formula	system	functional	remark	maximum total electron ionization cross section σ_max [Å²]
gaseous GeH3(NEt2)	name: (diethylamino)germane	binary-encounter-Bethe (BEB) theory on Hartree-Fock orbitals with an ωB97M-V threshold	this method missed its lab check	17.3
gaseous tBuBr	name: tert-butyl bromide	binary-encounter-Bethe (BEB) theory on Hartree-Fock orbitals with an ωB97M-V threshold	this method missed its lab check	14.7